First-principles data

r²SCAN+rVV10 run on bare (10-10)-oriented GaN substrate, etch step *NH2 + *NH → *N + NH3(g) (NH3 forming from NH2 and a neighbouring NH; once the site has reacted with 3 HBr), lateral cell size: 0.99 nm² (remark: not checked against measurements; the initial surface may have a lower form) finished: ΔE‡ = 3.24 eV, reverse barrier height measured from the adsorbed product state = 0.62 eV
rev-vdW-DF2 run on OH adsorbed on the Ir(111) surface precovered with 2.9 × 10^14 CH2CHCH2/cm², periodic surface cell of 1.03 square nanometres finished: d(O_ads–Ir_surf), shortest = 2.01 Å, internal O-H bond length of the adsorbate = 0.97 Å